formula, symmetry, theory, result
tetragonal Ga7Ni9, I4/mmm, r²SCAN, bulk elastic modulus 178 GPa
rhombohedral NdS6Ta3, R32, PBE, average volume per atom 21 Å3/atom
orthorhombic HgS4SiSr, Ama2, PBE, enthalpy of formation -1.0 eV atom⁻¹
orthorhombic BaKSb, Pnma, PBE, net magnetic moment μ 0.0 Bohr magnetons per atom